Computed values

monoclinic ZrO₂ [P2₁/c, no. 14], tantalum–hydrogen complex (Ta_{Zr}–Hᵢ), defect charge 0, C1 point symmetry by r²SCAN => H–Ta bond length at the defect 1.748 Å, total spin magnetic moment 0 μ_B